second intermediate in the aqueous oxidation of the In-As bond of In(OH)2(H2O)-AsH2 (a cluster model of InAs) by H2O2, 1 further explicit water, etchant at 1 mol/L, multistep oxidation; at this point: with the bond whole and a new group other than water on the metal after the oxidant has split / ωB97M-V/SMD//B3LYP-D4 / In(central)–As(leaving) Wiberg index 0.52 / IAO net charge q(In) of the central atom 1.45 e / IAO-derived partial atomic charge on the As being displaced 0.77 e